With hybrid DFT (HSE06), we obtain for MgHgCd2Se4 (space group I-42m) an electronic permittivity of 6.10, a refractive index of 2.47, a birefringence of 0.011, a reflectance below the gap of 0.179 and an electronic polarisability of 33.6 Å³ per formula unit.